1. clean TiN(100), reaction Mo(PhEt)2 → C16H19Mo* + H* (by C-H scission, on the surface's metal atoms; Mo(PhEt)2 = bis(ethylbenzene)molybdenum) at a full inhibitor layer of ethanol (bound by EtOH → C2H5O* + ½ H2; 6.7 per nm²), supercell area 1.78 nm², p_gas = 10 Pa: transition-state theory on rev-vdW-DF2//r2SCAN+rVV10 (remark: not checked against measurements; no saddle was found; the products lie above the transition state; with estimated vibrations) log10 of the reactive sticking probability at 250 °C -24.8
2. gas-phase SiH4 activation by RhCl(PF3) through oxidative addition to yield RhH(SiH3)Cl(PF3): transition-state theory with Eckart tunneling on ωB97M-V//ωB97X-D3(BJ) (remark: this method missed its lab check on rates; needs a change of spin, so may be far slower; may be far slower at low pressure; a path in another spin may be far faster) triplet-channel log_10(reaction probability per collision) at 100 °C and p → ∞ -12.3, triplet-channel log_10(reaction probability per collision) at 200 °C and p → ∞ -10.3, triplet-channel log_10(reaction probability per collision) at 300 °C and p → ∞ -9.1, triplet-channel log_10(reaction probability per collision) at 400 °C and p → ∞ -8.1
3. the gas-phase abstraction SnCl2 + SiH3 → SnCl + SiH3Cl: transition-state theory with Eckart tunneling on ωB97M-V//ωB97X-D3(BJ) (remark: overstated, as the saddle lies below the reactants) log10 of the per-collision reaction probability at 100 °C in the high-pressure limit -0.1, log10 of the per-collision reaction probability at 200 °C in the high-pressure limit -0.7, log10 of the per-collision reaction probability at 300 °C in the high-pressure limit -1.3, log10 of the per-collision reaction probability at 400 °C in the high-pressure limit -1.7
4. gas-phase silylation reaction AlCl3 + SiH2Cl2 → Al(SiHCl2)Cl2 + HCl: transition-state theory with Eckart tunneling on ωB97M-V//ωB97X-D3(BJ) (remark: not checked against measurements) log10 of the per-collision reaction probability at 100 °C in the high-pressure limit -29.1, log10 of the per-collision reaction probability at 200 °C in the high-pressure limit -24.0, log10 of the per-collision reaction probability at 300 °C in the high-pressure limit -20.7, log10 of the per-collision reaction probability at 400 °C in the high-pressure limit -18.3
5. bare Pt(111) surface, reaction H2 → H* + H*, supercell area 1.07 nm², p_gas = 10 Pa: transition-state theory on optB88-vdW//r2SCAN+rVV10 (remark: r2SCAN+rVV10 missed its lab check on barriers; its electronic state is in doubt; no saddle was found) log10 of the reactive sticking probability at 250 °C 0.0
6. the gas-phase addition MoO2Br2 + NH3 → Mo(NH2O)(OH)Br2: transition-state theory with Eckart tunneling on ωB97M-V//ωB97X-D3(BJ) (remark: not checked against measurements; part of the path wasn't followed, so the barrier may be higher; needs a change of spin, so may be far slower; may be far slower at low pressure) triplet-channel log_10(reaction probability per collision) at 100 °C and p → ∞ -41.6, triplet-channel log_10(reaction probability per collision) at 200 °C and p → ∞ -33.8, triplet-channel log_10(reaction probability per collision) at 300 °C and p → ∞ -28.7, triplet-channel log_10(reaction probability per collision) at 400 °C and p → ∞ -25.1
7. the gas-phase ligand exchange Ru(C2H5)Cp(CO)2 + AlCl3 → Ru(C2H5)Cl(CO)2 + AlCpCl2: transition-state theory with Eckart tunneling on ωB97M-V//ωB97X-D3(BJ) (remark: not checked against measurements; in ωB97M-V at 300 °C it's limited by the products' separation, so only an upper bound) log10 of the per-collision reaction probability at 100 °C in the high-pressure limit -20.1, log10 of the per-collision reaction probability at 200 °C in the high-pressure limit -15.5, log10 of the per-collision reaction probability at 300 °C in the high-pressure limit -12.5, log10 of the per-collision reaction probability at 400 °C in the high-pressure limit -10.4
8. bare Mo(110) surface, reaction MoCl5 → MoCl4* + Cl* at a full inhibitor layer of N,N-dimethylaniline (bound by PhNMe2 → C8H10N* + ½ H2; 2.0 per nm²), less one molecule per cell,, supercell area 1.54 nm², p_gas = 10 Pa: transition-state theory on optB88-vdW//r2SCAN+rVV10 (remark: not checked against measurements; an upper limit; with estimated vibrations) log10 of the reactive sticking probability at 400 °C 0.0